ordered GeSe0.25S0.75 in P-1, No. 2, F at the S position, ordered alloy, Wyckoff position 2i, coordinated by 3 Ge at an average distance of 2.44 Å | r²SCAN+rVV10 | fluorine Bader net charge at a total defect charge of +1: -0.77 e | fluorine Bader net charge at a total defect charge of -1: -0.79 e